Simulation summary

DFT (r2SCAN) predicts that B2F2O3Pb (space group P31m) has a B/G of 1.27, a longitudinal sound velocity vL of 4.94 km/s, a sound velocity vT (shear mode) of 3.06 km/s, an average elastic wave velocity vm of 3.38 km/s, a characteristic Debye temperature Θ of 460 K and an amorphous limit of the lattice thermal conductivity of 1.3 W m⁻¹ K⁻¹. r²SCAN shifted to the HSE06 gap predicts that CsMo2O8Tm (space group P-3m1) (remark: 4f levels left out) has a lowest photon energy with direct absorption coefficient α_dir ≥ 1 μm⁻¹ of 5.67 eV, a computed E_onset − Eg of 0.11 eV, a lowest photon energy with direct absorption coefficient α_dir ≥ 10 μm⁻¹ of 5.81 eV, an optical absorption coefficient for vertical transitions at a wavelength of 589 nm of 0.00 per μm and a maximum theoretical PV efficiency for a 0.5-micrometer-thick absorber (direct absorption only) of 0.0 %. DFT (r2SCAN) gives Al3La2Ni2 (space group C2/m) a La 5d PDOS at EF (states/eV/La atom) of 1.01, a La 4f PDOS at EF (states/eV/La atom) of 0.10, a Ni 3d PDOS at EF (states/eV/Ni atom) of 0.43 and an Al 3p PDOS at EF (states/eV/Al atom) of 0.39. DFT (r2SCAN) gives Y3PtAg2 (space group P-3m1) a real part of the dielectric function at 633 nm of -3.6 and an imaginary permittivity ε″ at 633 nm of 6.0. DFT (r2SCAN) predicts that Np3O8Pu (space group Pm-3m) has a net spin moment of 0.6 μB/atom. r²SCAN+rVV10 gives ZnTiF6·6H2O (space group R-3) a B/G of 0.89, a longitudinal sound velocity vL of 3.02 km/s, a sound velocity vT (shear mode) of 2.03 km/s, an average elastic wave velocity vm of 2.21 km/s, a characteristic Debye temperature Θ of 310 K and an amorphous limit of the lattice thermal conductivity of 0.87 W m⁻¹ K⁻¹. DFT (r2SCAN) predicts that Mn2VZn (space group P4/mmm) has an avg. Bader vol. (V) of 12.4 Å3, an avg. Bader vol. (Mn) of 13.9 Å3 and an avg. Bader vol. (Zn) of 14.7 Å3. DFT (r2SCAN) gives Cu2Hf2Ni3 (space group C2/m) a perceptual lightness L* of 79, a CIELAB red-green coordinate a* of 1, a b* of 2 and a C*ab of 2.